Computed values

According to r2SCAN meta-GGA, the Mn_Ru–Ru_Mn double antisite in manganese ruthenium silicide (Mn₂RuSi) (space group F4̄3m, #216) (charge: 0) has a formation energy of a close antisite pair of -0.14 eV.
At the r2SCAN meta-GGA level, the (100) surface of CaCu4P2 (space group P42/mnm) (ending in half a plane of Ca over Cu) shows a WF of 2.20 eV.